Relaxed structures from a DFT study of N on Se's site next to a vacancy of Se in ZnSe (F-43m)

They can include metastable forms, forms that only their symmetry keeps from distorting, and reference structures, such as a clean host or a free molecule. Many lattices were held, and may come from another functional. Learned potentials proposed many of the starting structures, and made any amorphous part.

A supercell with the defect (1 N, 30 Se and 32 Zn atoms, charge +1), relaxed in r2SCAN:
63
Lattice="0 11.333 0 -11.333 0 0 0 0 11.333" pbc="T T T"
Zn -5.655 0.057 0.001
Zn -8.52 8.482 0.005
Zn -2.513 3.162 0.223
Zn -0.276 5.492 0.175
N -1.392 4.33 1.336
Se -10.001 1.492 1.441
Se -4.164 1.536 1.366
Se -7.079 4.26 1.406
Se -9.976 7.042 1.373
Se -4.186 7.029 1.426
Se -7.081 9.943 1.409
Se -1.379 9.906 1.384
Zn -11.325 3.409 2.258
Zn -2.513 5.444 2.504
Zn -3.175 11.022 2.47
Zn -8.505 0.061 2.809
Zn -5.657 2.842 2.824
Zn -8.536 5.668 2.799
Zn -5.664 8.45 2.793
Zn -0.001 8.443 2.832
Se -4.165 4.301 4.131
Se -7.074 1.441 4.226
Se -10.001 4.225 4.175
Se -1.441 7.024 4.166
Se -7.091 7.066 4.214
Se -9.896 9.909 4.208
Se -4.266 9.901 4.264
Zn -8.505 2.857 5.606
Zn -5.656 5.666 5.609
Zn -0.001 5.704 5.613
Zn -2.822 8.418 5.617
Zn -5.708 0.012 5.655
Zn -8.47 8.47 5.657
Zn -3.175 3.197 5.977
Zn -10.995 10.971 6.029
Se -4.266 1.403 7.099
Se -9.895 1.458 7.092
Se -7.082 4.258 7.056
Se -1.379 4.283 7.093
Se -9.918 7.084 7.066
Se -4.258 7.076 7.064
Se -7.083 9.921 7.079
Se -1.467 9.882 7.118
Zn -8.47 0.01 8.53
Zn -5.664 2.874 8.55
Zn -8.52 5.661 8.518
Zn -2.854 5.689 8.531
Zn -11.329 8.452 8.548
Zn -5.669 8.495 8.504
Zn -2.822 0.05 8.581
Zn -0.001 2.834 8.557
Se -7.091 1.453 9.933
Se -7.083 7.085 9.914
Se -1.418 7.053 9.946
Se -9.918 9.933 9.915
Se -4.258 9.935 9.923
Se -1.441 1.501 9.976
Se -4.186 4.241 9.971
Se -9.975 4.294 9.958
Zn 0 0.054 11.295
Zn -8.536 2.868 11.331
Zn -5.645 5.676 11.324
Zn -2.854 8.468 11.311

A supercell with the defect (1 N, 30 Se and 32 Zn atoms, charge +1), relaxed in HSE06:
63
Lattice="0 11.333 0 -11.333 0 0 0 0 11.333" pbc="T T T"
Zn -5.652 0.058 0.001
Zn -8.536 2.865 0
Zn -8.521 8.48 0.009
Zn -2.511 3.162 0.226
Zn -0.279 5.492 0.175
N -1.389 4.326 1.34
Se -10.003 1.49 1.446
Se -4.164 1.538 1.365
Se -7.079 4.261 1.405
Se -9.977 7.038 1.374
Se -4.183 7.027 1.431
Se -7.079 9.943 1.41
Se -1.381 9.905 1.386
Zn -11.327 3.403 2.264
Zn -2.51 5.441 2.505
Zn -3.169 11.029 2.48
Zn -8.504 0.061 2.807
Zn -5.656 2.846 2.821
Zn -8.536 5.667 2.802
Zn -5.663 8.448 2.794
Zn -0.004 8.439 2.832
Se -4.163 4.301 4.129
Se -7.075 1.443 4.224
Se -10.003 4.22 4.177
Se -1.443 7.02 4.168
Se -7.092 7.065 4.214
Se -9.9 9.91 4.204
Se -4.265 9.9 4.266
Zn -5.706 0.017 5.649
Zn -8.504 2.859 5.606
Zn -5.652 5.665 5.608
Zn 0 5.702 5.615
Zn -2.817 8.422 5.618
Zn -8.472 8.472 5.651
Zn -3.169 3.187 5.97
Zn -11.004 10.985 6.015
Se -4.265 1.4 7.099
Se -9.899 1.462 7.09
Se -7.079 4.256 7.057
Se -1.381 4.281 7.094
Se -9.916 7.083 7.066
Se -4.259 7.08 7.063
Se -7.09 9.928 7.071
Se -1.464 9.883 7.117
Zn -8.472 0.015 8.528
Zn -8.52 5.657 8.52
Zn -2.858 5.691 8.53
Zn -11.324 8.451 8.549
Zn -5.676 8.501 8.498
Zn -2.817 0.049 8.578
Zn -0.004 2.835 8.56
Zn -5.663 2.873 8.552
Se -7.092 1.452 9.935
Se -7.084 7.086 9.914
Se -1.417 7.053 9.946
Se -9.917 9.934 9.916
Se -4.259 9.936 9.92
Se -1.443 1.499 9.98
Se -4.183 4.236 9.973
Se -9.977 4.293 9.961
Zn 0 0.052 11.298
Zn -5.641 5.679 11.321
Zn -2.857 8.469 11.308

A supercell with the defect (1 N, 30 Se and 32 Zn atoms, charge +1), relaxed in PBEsol:
63
Lattice="0 11.333 0 -11.333 0 0 0 0 11.333" pbc="T T T"
Zn -5.654 0.055 0.001
Zn -8.521 8.48 0.009
Zn -2.511 3.163 0.223
Zn -0.275 5.492 0.175
N -1.391 4.331 1.336
Se -9.992 1.496 1.435
Se -4.169 1.539 1.356
Se -7.075 4.265 1.401
Se -9.978 7.039 1.374
Se -4.184 7.027 1.427
Se -7.082 9.941 1.409
Se -1.381 9.9 1.376
Zn -11.31 3.421 2.246
Zn -2.511 5.444 2.503
Zn -3.191 11.01 2.457
Zn -8.504 0.062 2.81
Zn -5.655 2.847 2.82
Zn -8.53 5.671 2.798
Zn -5.664 8.448 2.794
Zn -0.006 8.44 2.833
Se -4.169 4.311 4.127
Se -7.073 1.445 4.222
Se -9.992 4.231 4.171
Se -1.443 7.019 4.166
Se -7.09 7.066 4.215
Se -9.893 9.903 4.206
Se -4.271 9.894 4.265
Zn -5.707 0.018 5.65
Zn -8.504 2.857 5.605
Zn -11.332 5.701 5.612
Zn -5.654 5.665 5.611
Zn -2.82 8.419 5.619
Zn -8.471 8.47 5.653
Zn -3.191 3.21 5.989
Zn -10.981 10.954 6.046
Se -4.272 1.403 7.106
Se -9.893 1.46 7.097
Se -7.082 4.258 7.059
Se -1.381 4.29 7.099
Se -9.916 7.081 7.066
Se -4.262 7.08 7.067
Se -7.087 9.926 7.073
Se -1.465 9.869 7.13
Zn -8.471 0.013 8.53
Zn -8.522 5.658 8.52
Zn -2.858 5.692 8.531
Zn -5.678 8.499 8.5
Zn -2.821 0.048 8.58
Zn -0.005 2.834 8.56
Zn -5.665 2.873 8.552
Zn -11.322 8.446 8.553
Se -7.089 1.451 9.934
Se -1.419 7.049 9.95
Se -7.086 7.086 9.913
Se -9.915 9.933 9.919
Se -4.262 9.932 9.919
Se -1.443 1.5 9.98
Se -4.185 4.24 9.974
Se -9.977 4.293 9.96
Zn -11.332 0.055 11.298
Zn -8.53 2.869 11.328
Zn -5.641 5.682 11.319
Zn -2.858 8.468 11.307

A supercell with the defect (1 N, 30 Se and 32 Zn atoms, charge +1), relaxed in RPBE:
63
Lattice="0 11.333 0 -11.333 0 0 0 0 11.333" pbc="T T T"
Zn -5.646 0.066 0.01
Zn -8.545 2.86 0.008
Zn -8.52 8.482 0.012
Zn -2.52 3.154 0.22
Zn -0.273 5.488 0.178
N -1.4 4.321 1.345
Se -4.153 1.549 1.366
Se -7.081 4.263 1.403
Se -9.978 7.036 1.371
Se -4.183 7.029 1.438
Se -7.075 9.944 1.409
Se -1.369 9.916 1.394
Se -10.01 1.482 1.46
Zn -0.02 3.376 2.29
Zn -2.52 5.446 2.513
Zn -3.137 11.063 2.512
Zn -8.497 0.062 2.806
Zn -5.656 2.85 2.817
Zn -8.545 5.657 2.808
Zn -0.003 8.438 2.835
Zn -5.655 8.458 2.801
Se -4.153 4.301 4.118
Se -7.068 1.445 4.222
Se -10.011 4.206 4.185
Se -1.448 7.02 4.169
Se -7.094 7.066 4.213
Se -9.906 9.921 4.194
Se -4.254 9.911 4.277
Zn -8.497 2.86 5.604
Zn -11.328 5.707 5.614
Zn -5.647 5.657 5.6
Zn -2.821 8.416 5.624
Zn -8.482 8.481 5.646
Zn -5.71 0.014 5.653
Zn -3.136 3.154 5.937
Zn -11.038 11.013 5.987
Se -4.255 1.39 7.09
Se -9.905 1.472 7.078
Se -7.075 4.257 7.055
Se -1.368 4.273 7.084
Se -9.916 7.087 7.066
Se -4.263 7.072 7.067
Se -7.093 9.926 7.073
Se -1.476 9.888 7.111
Zn -8.482 0.02 8.519
Zn -5.656 2.866 8.541
Zn -8.519 5.655 8.517
Zn -2.852 5.678 8.522
Zn -5.677 8.499 8.5
Zn 0 8.457 8.543
Zn -2.821 0.043 8.583
Zn -0.002 2.832 8.562
Se -7.094 1.454 9.933
Se -7.085 7.085 9.915
Se -1.42 7.052 9.948
Se -9.916 9.933 9.913
Se -4.264 9.933 9.927
Se -1.448 1.498 9.98
Se -4.183 4.229 9.971
Se -9.978 4.296 9.963
Zn -11.328 0.053 11.293
Zn -5.639 5.68 11.32
Zn -2.852 8.478 11.322
